First-principles data

SrCuTaS4 in P21/m, Pd substituting for Cu, 1 in 4 by r2SCAN+D3(BJ)-ATM (remark: doubtful: it relaxed to a cell whose proportions differ from the given one's by over 8%) => substitution energy 0.8 eV
A15 V3Au in Pm-3n, In substituting for Au, 1 in 8 by HSE06 => substitution energy 0.5 eV
Co2Al2Si in P-3m1, lead substitutional on aluminum (Pb_Al), substituted fraction x = 1/12 by optB86b-vdW (remark: doubtful: it includes the strain energy of another functional's geometry) => substitution energy 2.1 eV
1T-ZrTe2 in P-3m1, Sr substituting for Zr, 1 in 9 by r2SCAN (remark: doubtful: it includes the strain energy of another functional's geometry) => substitution energy 0.8 eV